Simulation summary

When TiVMoPt in F-43m, No. 216 is calculated with SG4, the volume is 14.5 Å³ per atom.

When FrIrF6 in R-3, No. 148 is calculated with r2SCAN, the formation enthalpy is -2.14 eV per atom.

We ran r2SCAN on SrMg5Pd2 in Immm and found that its formation enthalpy is -0.42 eV per atom.

We ran optB88-vdW on RuGe2 in C2/m, No. 12 (under 5 GPa pressure) and found that its calculated electronic band gap is 0.00 eV.